With HSE06, we obtain for the point defect Rh_Al in alpha-aluminium oxide (charge +2, spin 1, about C1 symmetry, nucleus: O with 3 Al at 1.88 to 2.03 Å and 1 Rh at 1.94 Å, 1.94 Å from the atom with the most spin) a ¹⁷O HFC principal value Aii (lowest in magnitude) of 2.25 MHz, an intermediate-magnitude principal value of the ¹⁷O hyperfine tensor of 4.31 MHz, a largest-magnitude principal value of the ¹⁷O hyperfine tensor of -18.8 MHz and a core-polarization contribution to the ¹⁷O isotropic hyperfine coupling constant of 4.99 MHz. Calculations on an adlayer of acac on Al-terminated NiAl(100) (1.0 nm² cell, acac: acetylacetonate) with rev-vdW-DF2 yield a work function for an areal density of 1.0 adsorbates per nm² of 3.65 eV, a Bader net charge per adsorbed species (mean) at 1.0/nm² of -2.48 e, a work function for an areal density of 2.0 adsorbates per nm² of 3.30 eV, a Bader net charge per adsorbed species (mean) at 2.0/nm² of -2.49 e, a work function for an areal density of 3.0 adsorbates per nm² of 3.33 eV and a Bader net charge per adsorbed species (mean) at 3.0/nm² of -2.31 e. Calculations on the elementary step CoCl2* → CoCl* + Cl* on CoAl(110) (Al/Co termination, H precoverage 6.6 nm⁻²) (A = 0.91 nm²) with rev-vdW-DF2 (remark: this method puts whole depositions too far uphill) yield an energy change of the surface reaction, each species adsorbed on its own of -0.53 eV. Calculations on a Zn atom (bonded to 4 O; 3.78 Å from the defect) at interstitial H (charge -1; as a hydroxyl; nearest metals Zn at 2.3 Å, Zn at 2.5 Å, Zn at 2.5 Å, Zn at 2.5 Å and In at 2.8 Å) in a-In-Zn-O (cation ratio In:Zn = 1:5) with HSE06 on r2SCAN geometries (remark: such values missed their lab check; a learned potential made the glass; it may ionize in a larger cell; metals trap two of the electrons, and in HSE06 such forms are almost never as stable as charge +1; includes a lasting rearrangement of the glass) yield a ⁶⁷Zn NMR quadrupolar coupling parameter C_Q of 11.6 MHz. Calculations on the point defect C_i in ordered Mg0.125Zn0.875Se in F-43m, cubic (ordered alloy, elemental reference states for all atomic chemical potentials) with HSE06 (remark: a lower state may be missing; not checked against measurements) yield a defect formation enthalpy with the Fermi energy at midgap of 5.73 eV, a lowest-formation-energy charge state at midgap of 0.00 e, an E_f(q = +3, EF = E_VBM) of 3.92 eV, an E_f(q = +2, EF = E_VBM) of 4.10 eV, an E_f(q = +1, EF = E_VBM) of 4.68 eV and an E_f(q = 0, EF = E_VBM) of 5.73 eV. Calculations on an ordered monolayer of the carboxylic acid C13H10O2 (R-COOH → RCOO* + ½ H2, R = biphenyl-4-yl) on bare (0001)-oriented cobalt surface (molecules packed at 4.76 per nm², 2 to a cell) with optB88-vdW on rev-vdW-DF2 geometries (remark: not checked against measurements; noisy by about 0.05 eV) yield a bare-substrate work function of 5.23 eV. Calculations on one HF molecule in amorphous phase of GeS2 (most favorable site in one cell, center to nearest glass atom 2.52 Å before insertion, shortest contact after insertion 1.92 Å for H–S, no thermal motion) with r2SCAN+rVV10 (remark: a learned potential made the glass) yield a net Bader charge on the molecule of -0.11 e, an internuclear distance of the molecule's bond of 0.993 Å, a displacement of the most displaced atom of the amorphous host of 0.36 Å and a strain energy stored in the glass of 0.08 eV. With r2SCAN on HSE06 geometries, we obtain for the point defect W_Hf in ordered Hf0.5Zr0.5O2 in Pc, monoclinic (polar orthorhombic phase, Hf and Zr in alternate (001) planes, charge -2, spin 1, about C1 symmetry, nucleus: Zr with 7 O at 2.04 to 2.27 Å, 3.42 Å from the atom with the most spin) (remark: this charge is never the stable one) an atomic spin population (Voronoi partitioning) of 0.012 electrons. Calculations on Fe on Ga's site in zinc-blende GaAs in F-43m (net spin 5 μB at charge 0 and 4 μB at charge -1) with DD-r2SCAN (remark: such values missed their lab check) yield an energy released on relaxing charge state 0 from the equilibrium geometry of charge state -1 to its own of 0.07 eV, a SHR in charge state 0, from the geometry of charge state -1 of 3.3, an effective phonon energy ħΩ in charge state 0, along the 0/-1 configuration coordinate of 20 meV, an energy released on relaxing charge state -1 from the equilibrium geometry of charge state 0 to its own of 0.08 eV, a SHR in charge state -1, from the geometry of charge state 0 of 3.3 and an effective phonon energy ħΩ in charge state -1, along the 0/-1 configuration coordinate of 21 meV. Calculations on N on O's site next to a vacancy of O in rhombohedral LaAlO3 in R-3c (charge +3) with r2SCAN (remark: such values missed their lab check) yield an initial-state shift in O 1s core-electron binding energy (ΔCEBE) from its perfect-crystal value, for a single atom 1.6 Å from the defect center of 2.70 eV, an initial-state shift in O 1s core-electron binding energy (ΔCEBE) from its perfect-crystal value, for a single atom 2.4 Å from the defect center of 0.70 eV, an initial-state shift in O 1s core-electron binding energy (ΔCEBE) from its perfect-crystal value, for a single atom 2.8 Å from the defect center of 0.83 eV, an initial-state shift in O 1s core-electron binding energy (ΔCEBE) from its perfect-crystal value, for a single atom 2.9 Å from the defect center of 0.62 eV, an initial-state shift in O 1s core-electron binding energy (ΔCEBE) from its perfect-crystal value, for a single atom 3.0 Å from the defect center of 0.28 eV and an initial-state shift in O 1s core-electron binding energy (ΔCEBE) from its perfect-crystal value, for a single atom 3.2 Å from the defect center of 0.67 eV. Calculations on Ta on Zr's site next to Y on Zr's site in monoclinic ZrO2 in P21/c (charge -1, spin 1/2, about C1 symmetry, nucleus: O with 1 Zr at 2.01 Å, 1 Ta at 2.03 Å and 1 Y at 2.29 Å, 2.03 Å from the atom with the most spin) with r2SCAN on HSE06 geometries (remark: in a test radical the isotropic part was over 25% off the all-electron value) yield an isotropic part of the ¹⁷O hyperfine tensor of 1.99 MHz and a ¹⁷O dipolar hyperfine coupling T (A∥ = a_iso + 2T) of -2.10 MHz. Calculations on the (Al_B–C_B) defect complex in hexagonal boron nitride (at the measured lattice, charge 0, spin 1/2, about C1 symmetry, nucleus: Al with 4 N at 1.75 to 2.09 Å, part of the defect, 2.72 Å from the atom with the most spin) with HSE06 (remark: the isotropic part lacks core polarization) yield a smallest-magnitude principal value of the ²⁷Al hyperfine tensor of 20.5 MHz, a principal ²⁷Al hyperfine coupling of second-largest magnitude of 21.7 MHz and a largest-magnitude principal component of A(²⁷Al) of 28.9 MHz. With harmonic transition-state theory on r2SCAN+rVV10//rev-vdW-DF2, we obtain for the step SiCl4* → SiCl3* + Cl* on Cl-precovered CsCl-type RuSi(110) (Ru/Si termination, 6.2 Cl nm⁻²) (A = 0.97 nm²) (remark: the same calculation in rev-vdW-DF2 missed its lab check on clean surfaces' barriers; the search may have missed a lower arrangement of the layer; may be too fast, as any rise to the separated fragments isn't counted; DFT didn't follow the whole path) a decadic logarithm of the forward rate coefficient in s⁻¹ at 200 °C of -8.2, a decadic logarithm of the forward rate coefficient in s⁻¹ at 300 °C of -4.7, a decadic logarithm of the forward rate coefficient in s⁻¹ at 400 °C of -2.3 and a log10 of the reactive sticking coefficient at 300 °C, neglecting site blocking by the layer of -17.6. With PBEsol on HSE06 geometries, we obtain for the (In_Ga–Mn_Ga) defect complex in α-gallium mononitride (charge 0, spin 2, about Cs symmetry, nucleus: Mn with 4 N at 1.92 to 2.03 Å, part of the defect and with the most spin) an atomic spin population (Voronoi partitioning) of 3.530 electrons. Calculations on the band of the N-H stretch of NH bonded to Hf and Si (one mode per cell) at the reacting site after the step N-H* + Hf(NEtMe)4 → N-Hf(NEtMe)3* + HNEtMe on Si(100)-(2×1), with one NH2 and one H on each dimer, and every NH2 on the same side of the row (1.2 nm² cell) with r2SCAN+rVV10 (remark: the product may have lower forms) yield a harmonic frequency ω of 3469 1/cm, a ν_anh (Morse estimate) of 3309 1/cm and a harmonic frequency with H replaced by D of 2534 1/cm. Calculations on the second transition state in the aqueous cleavage of the Zr-N bond of Zr(OH)3-NHZr(OH)3 (a cluster model of the oxidised surface of a nitride of Zr) by HCl (3 further explicit waters, etchant at 1 mol/L, its parts already together, a path on which the metal first binds the new group; at this point: Zr-N breaks) with ωB97M-V/SMD//B3LYP-D4 yield a Zr–N(leaving group) Wiberg bond index of 0.04, a q_IAO(central Zr) of 1.68 e and an IAO atomic charge on the departing N atom of -0.95 e.